Au6InSn2 in C2/m; DFT (PBEsol); shortest distance from In to its first shell of neighbours 2.834 Å; longest distance from In to its first shell of neighbours 2.914 Å